DFT results

formula & case & theory & remark & result \\
\hline
free-standing (100) slab of polar orthorhombic (Pca21) ZrO$_2$ with 6 cation layers & polar axis ∥ c, uncapped, 1×2 cell, Zr-site Dy doping in the first subsurface cation plane, 2 Dy and 1 O vacancy per 51 Å² & r2SCAN+rVV10 & not checked against measurements; the doped film is only metastable & doping energy per Dy atom, bixbyite Dy$_2$O$_3$ source and m-ZrO$_2$ sink 0.495 eV per Dy; Δ(E$_{vac}$,near − E$_{vac}$,far) on doping (faces near to and far from the dopants) -0.38 eV \\
free-standing (100) slab of polar orthorhombic (Pca21) HfO$_2$ with 6 cation layers & polar axis ∥ c, uncapped, 1×2 cell, Hf-site Dy doping in the first subsurface cation plane, 2 Dy and 1 O vacancy per 51 Å² & one-shot HSE06 on r2SCAN+rVV10 orbitals and geometries & not checked against measurements & doping energy per Dy atom, bixbyite Dy$_2$O$_3$ source and m-HfO$_2$ sink 0.510 eV per Dy \\